DFT results

compound, case, theory, remark, result
TiO2 in the rutile structure, "(110) film strained 50% of the way to the lattice of WO2, space group Imma, the ideal rutile cell's axes a ≤ b, single domain at 0 K and fixed strain", r²SCAN+rVV10 with PBEsol's Born charges and ε∞, this method missed its lab check; undoped rutile TiO2 comes out much too soft, "cross-plane relative permittivity εr from the D–E chord between ±1 MV/cm 90.2; change in out-of-plane polarization from 0 to 1 MV/cm 7.90 μC/cm²; ESD (1 MV/cm, field normal to film) 3.84 J/cm³"
perovskite compound PbTiO3, "(001) film at -1% biaxial strain, space group P4mm, pseudocubic axes a ≤ b, single domain at 0 K and fixed strain", DFT-LDA, "the same calculation in r2SCAN+rVV10 missed its lab check; functionals give different space groups; the cell is polar, so this may be a frozen ferroelectric's response", cross-plane relative permittivity εr from the D–E chord between ±1 MV/cm 35.6; out-of-plane induced polarization at 1 MV/cm (stiffer sense) 2.94 μC/cm²; out-of-plane Wst at 1 MV/cm (stiffer field polarity) 1.45 J/cm³